First-principles data

r2SCAN gives Pd7Se2 in P2_1/c a shear modulus of 33 GPa and a Young's modulus of 91 GPa.

r2SCAN+rVV10 predicts that the (110) surface of Tl5Cu4Sc10S20 in Cmcm has a work function of 4.9 eV.